Simulation summary

When Ta4Co2C (Fd-3m) is measured, a = 11.59 Å (eta (filled Ti2Ni type)).
Q: What does PBE give for cubic Ta₄Co₂C (space group Fd3̄m)?
A: The cell length a is 11.66 Å.

Task: estimate the PBEsol result for rhombohedral ordered ZnSe₀.₅Te₀.₅ (space group R3̄m).
Answer: cell length a 3.824 Å, unit-cell parameter c 19.31 Å, ρ 6.870 g/cm³ and mean nearest-neighbour (NN) spacing 2.695 Å

Q: What does PBE give for trigonal ordered Ga₀.₅Al₀.₅N (space group P3m1) (uniaxial [0001] strain of +0.75%)?
A: The cell length a is 3.168 Å, the unit-cell parameter c is 20.71 Å, the ρ is 4.602 g/cm³, the mean nearest-neighbour (NN) spacing is 1.928 Å, the smallest first-neighbour distance of gallium is 1.949 Å and the maximum distance from Ga to its first-shell neighbors is 1.994 Å.

Task: estimate the PBE+D3(BJ) result for hexagonal MoReP₂Br₂ (space group P6̄m2).
Answer: cell length a 3.204 Å, unit-cell parameter c 12.08 Å, ρ 7.790 g/cm³ and mean nearest-neighbour (NN) spacing 2.516 Å

Task: estimate the PBE+D3(BJ) result for Sn4S7Se (space group P3m1).
Answer: cell length a 3.689 Å, unit-cell parameter c 23.31 Å, ρ 4.705 g/cm³, mean nearest-neighbour (NN) spacing 2.597 Å, smallest first-neighbour distance of selenium 2.686 Å and maximum distance from Se to its first-shell neighbors 2.686 Å

Task: estimate the PBE result for monoclinic CoPd₂Au₂Cu (space group Pm) ((001) biaxial strain, ε = -2%).
Answer: cell length a 4.819 Å, unit-cell parameter b 2.739 Å, unit-cell parameter c 6.745 Å, ρ 13.60 g/cm³, mean nearest-neighbour (NN) spacing 2.636 Å and smallest first-neighbour distance of palladium 2.580 Å

In experiments on unstrained SiC (27R, R3m), a = 3.073, c = 67.86 Å and the density is 3.21 g/cm³.
Task: estimate the PBEsol result for 27R-SiC (space group R3m) (uniaxial [11̄00] strain of -0.8%).
Answer: cell length a 3.063 Å, unit-cell parameter c 68.08 Å, ρ 3.234 g/cm³, mean nearest-neighbour (NN) spacing 1.878 Å, smallest first-neighbour distance of silicon 1.877 Å and maximum distance from Si to its first-shell neighbors 1.894 Å

Q: What does r2SCAN give for AgCuAl (space group C2/m) (+3% biaxial strain in the (001) plane)?
A: The cell length a is 9.349 Å, the unit-cell parameter b is 2.945 Å, the unit-cell parameter c is 6.745 Å, the ρ is 7.552 g/cm³, the mean nearest-neighbour (NN) spacing is 2.595 Å and the smallest first-neighbour distance of aluminum is 2.559 Å.